Calculated properties

compound & symmetry & functional & density of electronic states g(E) within roughly 0.2 eV on either side of the Fermi level [states/eV per atom] \\
\hline
BaNiPb3 & I4mm & HSE & 0.308 \\